Calculated properties

bare (100) face of TiN, reaction toluidine → C7H8N* + H* (by N-H scission, with the H going to the surface's N; toluidine = p-toluidine), in-plane cell area 1.16 nm² by r²SCAN+rVV10 → Bader charge on the reacting Ti atom in the transition state 1.88 e, Bader charge on the reacting H atom in the transition state 0.48 e
bare rutile TiO2(110), reaction HfCl4 → HfCl3* + Cl* (dissociative adsorption), in-plane supercell area 1.15 nm² by r²SCAN+rVV10 (remark: sensitive to the slab's thickness) → Bader charge on the reacting Ti atom in the transition state 2.32 e, Bader charge on the reacting O atom in the transition state -1.27 e, Bader charge on the reacting Hf atom in the transition state 2.48 e, Bader charge on the reacting Cl atom in the transition state -0.58 e